According to DFT (r2SCAN), Zn4IrY5 (P4/mmm) has a formation energy from the elements of -0.49 eV atom⁻¹.
According to DFT (r2SCAN), Cu2NiSnSe4 (C2) has a bulk resistivity times mean free path along the axis where the product is largest of 590 ×10⁻¹⁶ Ω m².
According to DFT (r2SCAN), Y2OSeF2 (P63/m) has a hull distance of 0.0 meV/atom, an E_coh of 6.29 eV atom⁻¹ and a theoretical density of 5.39 g/cc.
According to DFT (r2SCAN), Ga5InSrBa4 (P-6m2) has a mean interband ε″ (800–2500 nm) of 26.
At the r²SCAN+U+rVV10 shifted to the HSE06 gap level, MnGeI4 (C2/m) shows an optical absorption edge at 1 μm⁻¹ (direct transitions only) of 3.04 eV, a calculated energy difference ΔE (absorption onset minus band gap) of 0.09 eV, an optical absorption edge at 10 μm⁻¹ (direct transitions only) of 3.38 eV, a direct contribution to the absorption coefficient at 589 nm of 0.00 per μm and a theoretical maximum power conversion efficiency of a 0.5 μm thick solar cell from direct absorption of 4.1 %.
At the DFT (r2SCAN) level, IrAlScO6 (P-31c) shows a K/G of 1.99, a longitudinal sound velocity vL of 7.09 km s⁻¹, a shear wave velocity of 3.89 km s⁻¹, a mean sound velocity vm of 4.33 km s⁻¹, a Debye temperature θD of 586 K and a theoretical minimum κL of 1.7 W/m·K.
According to DFT (r2SCAN), MnMg2CaS4 (I4/mmm) has a Mn 3d orbital occupancy per atom of 5.3, a DOS-weighted average of E − E_VBM over occupied Mn 3d states of -2.53 eV, a S 3p orbital occupancy per atom of 5.4 and a DOS-weighted average of E − E_VBM over occupied S 3p states of -2.75 eV.
At the r²SCAN+rVV10 level, RhPt3Te8 (R-3m) shows a Te 5p orbital occupancy per atom of 4.1 and a DOS-weighted average of E − EF over occupied Te 5p states of -3.25 eV.